DFT results

Formula  Space group  Case  Functional  Specific surface energy [J m-2]
Sr₃Ga₄(100) surface  Immm  4.3-Å-thick slab  PBEsol  0.74
Fr₂Na₃Br₅(100) surface  C2/m  13.2-Å-thick slab  PBEsol  0.21